{"formula": "PbSiCSn", "sg": "Pmm2", "xc": "vdW-DF-cx", "energy of formation [eV per atom]": 0.42}
{"formula": "NiAs-type CuSn", "sg": "P6₃/mmc", "xc": "PET-MAD-S 1.6 (machine-learned potential)", "energy of formation [eV per atom]": 0.02}